Calculated properties

B19 MoRh [Pmma, no. 51], +2.4% uniaxial strain along [010]; r2SCAN; frequency of the lowest Γ-point optical mode (negative values denote imaginary frequencies): 33.73 cm^-1
Ta2VCo2Mo [C2/m]; PET-OMat-S (machine-learned potential) (remark: without LO-TO splitting); highest-frequency Γ mode without LO–TO splitting: 330 cm^-1
Ti2WNi [P4/mmm, no. 123]; rVV10; density of states within about 0.2 eV of the Fermi energy: 0.955 states/eV per atom; average band velocity magnitude at EF: 3.257 10⁵ m/s
Mn2AuGe [P4/mmm, no. 123]; PET-OMat-S (machine-learned potential); Voigt–Reuss–Hill shear modulus: 35.20 GPa; Hill Young's modulus EH: 91.19 GPa; elastic constant C11: 94.23 GPa; elastic constant C12: 56.99 GPa; elastic constant C13: 60.74 GPa; elastic constant C33: 133.2 GPa